Compound	Space group	System	Method	Remark	Result
Zn3PdRh2	P4/mmm	-	r2SCAN+D3(BJ)+SOC	-	DOS within ~0.2 eV of EF 0.377 states/eV per atom
CuAu-ordered CuInS2	P-4m2	Sb substituting for In, 25% Sb	DFT (PBEsol)	-	theoretical energy of the lowest unoccupied state relative to the highest occupied state 0.000 eV
ZnHgMgS3	Imm2	(010) surface, 8.0 Å slab	SG4	-	ionisation energy 5.67 eV
MoKCs2F6	Fm-3m	neutral F vacancy defect (Vac_{F}), calculated in a cell of 30 atoms	DFT (r2SCAN)	-	maximum atomic displacement in the host lattice 0.150 Å
SnCd3Se4	I-42m	-	SCAN	doubtful: it includes the strain energy of another functional's geometry	E_f -0.52 eV/atom
luzonite (Cu3AsS4)	-	Hg dopant on a Cu site (Hg_{Cu}) (site 1 of 2), 1/15 substitution	DFT (r2SCAN)	-	energy of substitution 1.07 eV
FeCaTeO6	P312	neutral H interstitial (H_{i}), calculated in a cell of 27 atoms	DFT (r2SCAN)	-	maximum atomic displacement in the host lattice 0.136 Å
famatinite-type Cu3SbSe4	-	Ga dopant on a Sb site (Ga_{Sb}), 1/4 substitution	DFT (r2SCAN)	-	energy of substitution -1.50 eV
Zr2NiZn3	P63/mmc	(10-10) surface, 4.4 Å film	PET-OMat-S (machine-learned potential)	-	specific surface energy 1.42 J m⁻²
Sc2Au3Ag	P4mm	(110) surface, 5.0 Å film	r2SCAN+SOC	-	WF 4.03 eV
GaRb4I5	I4	-	DFT (r2SCAN)	-	volume 48.3 Å^3/atom
MoTa4SSe9	Cm	As dopant on a Se site (As_{Se}) (site 9 of 9), 1/27 substitution	DFT (r2SCAN)	-	DOS within ~0.4 eV of EF 0.595 states/eV per atom